C15 CaPd2 in Fd-3m by r2SCAN meta-GGA => density 7.45 g/cm³, cohesive energy 4.14 eV/atom, states at Fermi level 0.55 per eV per atom
CsLuSeBr2 in Pnma by r2SCAN+rVV10 => density 5.53 g/cm³, energy above competing phases 13 meV/atom, cohesive energy 4.31 eV/atom
Ba2SrI6 in P-3, no. 147 by r2SCAN+rVV10 => density 5.00 g/cm³, cohesive energy 3.72 eV/atom
CaAu2ZnSi in P4/nmm, no. 129 by r2SCAN meta-GGA => density 9.02 g/cm³, cohesive energy 3.54 eV/atom, states at Fermi level 0.45 per eV per atom
GdPdSn in Pnma, no. 62 by DFT (PBE) => density 9.25 g/cm³, energy above competing phases 13 meV/atom, cohesive energy 4.43 eV/atom, states at Fermi level 0.61 per eV per atom
ScPb2 in Cmcm, no. 63 by r2SCAN meta-GGA => density 9.75 g/cm³, energy above competing phases 38 meV/atom, cohesive energy 3.53 eV/atom, states at Fermi level 0.54 per eV per atom
KCr5S8 in C2/m, no. 12 by DFT (PBE) => density 3.62 g/cm³, energy above competing phases -14 meV/atom, cohesive energy 4.11 eV/atom
MnNi2Cu in P4/mmm by r2SCAN meta-GGA => density 8.56 g/cm³, cohesive energy 4.24 eV/atom, states at Fermi level 0.717 per eV per atom